First-principles data

ordered Al0.25In0.75P0.5Sb0.5 (space group #42)
functional: DFT (LDA)
remark: doubtful: the gap is so narrow that the bands may be crossed or inverted
calculated band gap: 0.09 eV

K3GaCl6 (space group #225)
functional: PET-OMat-S (machine-learned potential)
formation energy: -1.74 eV/atom

MoSSe (space group #186), free-standing 2D crystal, 3L
functional: PBE+D3(BJ)
cleavage energy: 0.64 J/m2

cubic cadmium monosulfide (space group #216)
functional: PET-MAD-S 1.6 (machine-learned potential)
highest zone-centre vibration of the computed cell: 290.4 cm⁻¹

L12 AuAg3 (space group Pm-3m), (111) surface, 4.8 Å film
functional: WC
remark: doubtful: it includes the strain energy of another functional's geometry
surface energy: 1.02 J/m2

ordered Ga0.5Al0.5Sb0.5As0.5 (space group #160)
functional: DFT-PBEsol
formation energy: -0.23 eV/atom

(001) Sr2MnO4 surface (space group #139), film thickness 6.3 Å
functional: DFT-r2SCAN
remark: not the ground state; doubtful
work function: 3.78 eV

Nb2W3Mo2 (space group #12)
functional: PET-OMat-S (machine-learned potential)
shear modulus (Hill average): 94.96 GPa
Young's modulus (Hill average): 252.4 GPa
Poisson's ratio (Hill average): 0.329
longitudinal speed of sound in a polycrystal: 5.295 km/s
transverse speed of sound in a polycrystal: 2.672 km/s
elastic Debye temperature: 349.9 K

Fe2CoNi (space group #123)
functional: MEAM (force field)
remark: doubtful: the cell is unstable against strain in DFT
bulk modulus: 196 GPa

(010) TaWMo2 surface (space group #35), film thickness 6.8 Å
functional: DFT (LDA)
calculated band gap: 0.00 eV

SnGeSi4 (space group #8)
functional: SCAN
density of states within about 0.4 eV of the Fermi level: 0.029 states/eV per atom

(100) Co3Pd surface (space group #44), film thickness 7.7 Å
functional: DFT-PBEsol
work function: 4.49 eV

(11-20) Ti2NBr surface (space group #187), film thickness 7.7 Å
functional: DFT-PBE
work function: 3.63 eV

Li2Mg2BiAs (space group #25), neutral Mg monovacancy (3-fold site), pure-element reservoirs, 36-atom supercell
functional: MACE-MPA-0 (machine-learned potential)
formation energy: 1.13 eV

ordered Mg0.25Cd0.25Zn0.375Hg0.125Te (space group #8)
functional: DFT-r2SCAN
mean electron effective mass: 0.12 m_e

WMo2S2Se4, neutral W-on-Se antisite defect (next to 1 Mo and 2 W) in a sheet, 27 atoms per supercell
functional: DFT-PBE
height between the outermost atoms: 3.477 Å
mean outward shift of the defect site's first shell of neighbours: 0.022 Å
largest shift of a host atom: 0.090 Å